Computed values

Within ωB97X-D3(BJ), the product complex of the gas-phase reaction Zr(N(CH3)2)4 + SiH3OH → Zr(N(CH3)2)3(OSiH3) + HN(CH3)2 (singlet; second reactant: a molecular model of a lone silanol, in its smallest model; surface modeled: silica) is found to have a relative entropy at 298 K and 1 bar (vs. separated reactants) of -182.8 J/(mol K) and an overall charge on the first reactant's atoms by Hirshfeld (stockholder) partitioning of 0.22 e.
Within r²SCAN+rVV10, iPrOH adsorbed on hydroxylated α-Al2O3(0001), with 15.3 bridging OH per nm² (molecular adsorption, coverage 0.73 nm⁻²) is found to have a shortest H-bond length, O-H···O, measured from the adsorbate's H to the acceptor O of 1.63 angstrom, a maximum adsorption-induced O–H bond length change of 0.036 angstrom and a largest Δd(C-C) on adsorption of 0.010 angstrom.
A Zn atom (with a share of the trapped electrons; neighbours O at 2.06, 2.10 and 2.24 Å; nearest metal Zn at 2.57 Å; 1.67 Å from the defect) at an O vacancy (charge 0; the missing O was bonded to 1 In and 2 Zn; nearest metals Zn at 1.7 Å, Zn at 1.7 Å, In at 2.5 Å, Ga at 3.6 Å and Zn at 3.6 Å) in a-InGaZnO4 (cooling rate 270 K/ps) was studied in r²SCAN (remark: a learned potential made the glass), where its gain ΔN_s in sphere-integrated s-state occupation, referenced to the same atom in the defect-free system equals 0.09.
Within HSE06-D3(BJ)//r²SCAN+rVV10, the reaction O-SiHMe2* + H → O-SiHMe(CH2)* + H2 (hydrogen abstraction by a radical; following O-H* + SiH2Me2 → O-SiHMe2* + H2; the grafted Si is bonded to one O of the surface) on hydroxylated α-cristobalite SiO2(101) (single silanols, 4.9 OH/nm²) (1.63 nm² surface cell) is found to have a slab LUMO energy relative to vacuum after the reaction step (any gaseous product removed) of -2.97 eV.
The reaction SiH2* → SiH* + H* (further dissociation; following SiH4 → SiH3* + H* and then SiH3* → SiH2* + H*; the grafted Si is bonded to three Ru of the surface) on bare Ru(0001) (1.01 nm² cell) was studied in r²SCAN+rVV10 (remark: a ligand had already left the adsorbed group, unlike in the equation; the saddle may be that of another motion; the starting fragment isn't quite the equation's), where its TS bond length of the Si–H bond that is cleaved equals 1.82 angstrom and its lower bound on the imaginary frequency of the transition state equals 426 cm⁻¹.
Within harmonic transition-state theory on RPBE//rev-vdW-DF2, *SiH2Cl2 → *SiHCl2 + *H on CoSi2(111) (Si-terminated) (remark: the saddle is mainly another motion than the bond's breaking) is found to have a 300 °C reverse rate constant per site at unit coverages, log10(k/s⁻¹) of 3.3 and a base-10 logarithm of the reactive sticking coefficient at 300 °C of -8.4.
B2 LaIn (crystal structure from r2SCAN) was studied in GGA-PBEsol (remark: the lattice has imaginary phonons at 295 K in one or more functionals), where its ballistic conductance per unit area across the (001) plane equals 0.251 ×10¹⁵ S/m², its ballistic conductance per unit area across the (110) plane equals 0.254 ×10¹⁵ S/m² and its ballistic conductance per unit area across the (111) plane equals 0.249 ×10¹⁵ S/m².
Ir adatom on freestanding h-BN (monolayer) with a four-atom pore, made by removing one N and its three neighbours, with each of the 6 rim atoms capped by a single H was studied in rev-vdW-DF2 on r²SCAN+rVV10 geometries (remark: not checked against measurements), where its trans-sheet penetration energy barrier measured from the as-landed position equals 0.78 eV.